{"formula": "alpha-quartz SiO2", "case": "uniaxially strained by +2% along [11-20]", "xc": "GGA-PBE", "remark": "doubtful", "hole mass (harmonic mean over directions) [m_e]": 3.443}
{"formula": "Al4PSb3", "sg": "P-4m2", "case": "+1.5% shear, axes [001] and [110]", "xc": "PET-MAD-S 1.6 (machine-learned potential)", "remark": "without LO-TO splitting", "highest zone-center phonon frequency [cm-1]": 386}